Computed values

Task: estimate the optB88-vdW result for ScGeS (space group P4/nmm).
Answer: energy of formation -1.33 eV/atom

Task: estimate the SevenNet-0 (machine-learned potential) result for YAl2GaN4 (space group Pm).
Answer: energy of formation -1.08 eV/atom

Q: What does r2SCAN give for InGa3Al2P6 (space group Cm)?
A: The energy of formation is -0.56 eV/atom.

Task: estimate the PBEsol result for Ti3AgGa2 (space group P4/mmm).
Answer: energy of formation -0.36 eV/atom

Q: What does HSE06 give for Pt3In2S2 (space group R-3m) (remark: doubtful: it includes the strain energy of another functional's geometry)?
A: The energy of formation is -0.54 eV/atom.

Task: estimate the AM05 result for MgScSn2 (space group P4/mmm).
Answer: energy of formation -0.44 eV/atom

Q: What does TPSS give for CoAgSn4 (space group P4/mmm) (remark: doubtful: it includes the strain energy of another functional's geometry)?
A: The energy of formation is -0.01 eV/atom.

Task: estimate the r2SCAN+rVV10 result for Pt3IrSi2 (space group Cm).
Answer: energy of formation -0.76 eV/atom